At the LDA level, the (11-20) surface plane of zirconium carbide (Zr3C) (R-3m) (film 6.5 angstroms in thickness) shows a vacuum work function of 3.4 eV.
According to LDA, Ni3Te2Se4(110) (C2/m) (film 10.8 angstroms in thickness) has a vacuum work function of 5.2 eV.
At the PBEsol level, the (010) surface plane of indium gallium antimonide (InGa2Sb3) (C222_1) (film 9.4 angstroms in thickness) (remark: doubtful: the cells may differ in a second way, such as a distortion that only some of them made, so their differences needn't come from the stated change) shows a vacuum work function of 4.2 eV.
According to r²SCAN, intermetallic CeIr2Sn2(100) (P4/nmm) (film 8.8 angstroms in thickness) has a vacuum work function of 4.2 eV.
At the PBEsol level, intermetallic Fe5Pt3PdNi(110) (P4mm) (film 5.6 angstroms in thickness) shows a vacuum work function of 5.0 eV.
At the PBEsol level, intermetallic Ni4ZnAl(100) (C2/m) (film 3.8 angstroms in thickness) shows a vacuum work function of 4.4 eV.
According to HSE12s, intermetallic Sr2Mg6Zn3(10-10) (P-62m) (film 22.1 angstroms in thickness) has a vacuum work function of 3.2 eV.
According to HISS, intermetallic CaNiIn4(110) (Cmcm) (film 8.5 angstroms in thickness) has a vacuum work function of 3.7 eV.
According to WC, a substitutional chlorine impurity at the sulfur site (site 2 of 4) in a sheet of ZrHf4S8Te2 (1 out of 24) has a vacuum work function of 5.1 eV.
According to HSE06, pyrite lithium superoxide(001) (film 4.8 angstroms in thickness) has a vacuum work function of 5.7 eV.
According to r²SCAN, intermetallic ZrAu(001) (P4/nmm) (film 12.6 angstroms in thickness) has a vacuum work function of 4.0 eV.
According to r²SCAN+SOC, the (110) surface of Ta8Ru (I4/mmm) (20.7 Å film) has a vacuum work function of 4.9 eV.
According to BEEF-vdW, the (100) surface plane of platinum tin telluride (PtSnTe) (Pca2_1) (film 13.0 angstroms in thickness) has a vacuum work function of 4.8 eV.
According to HLE17, a (110) slab of intermetallic RhPt4 (thickness ≈ 9 Å, indexed as {210} in the underlying cubic cell, Co substituted for the outermost Pt) (remark: doubtful) has a vacuum work function of 5.2 eV.
According to HSE06, the (010) surface of Pd3Au4Cu (C2/m) (6.0 Å film) has a vacuum work function of 5.3 eV.
According to PBEsol, the (11-20) surface plane of calcium platinum arsenide (CaPtAs) (P-6m2) (film 4.2 angstroms in thickness) has a vacuum work function of 3.6 eV.